Compound  System  Functional  Remark  Result
asymmetric 12.7° tilt grain boundary about [110], (-6 6 7)/(-7 7 5) in bcc Mo  -  PBEsol + Landauer transport  the same calculation in r2SCAN missed its lab check  specific resistance 0.487 fΩ m²; mean electron reflection probability 37.9 %; Landauer conductance per area 0.7792 ×10¹⁵ S/m²
O-O dimer formed by self-trapped holes (peroxide, defect charge +2) in an amorphous oxide with cation ratio In:Ga:Zn = 3:2:1  averaged over sites at the valence band maximum, Fermi level at the CBM, relative to the defect-free film  DFT-HSE06  a learned potential made the glass; not checked against measurements, and a related check on crystals missed  formation energy (charge +2) 3.09 eV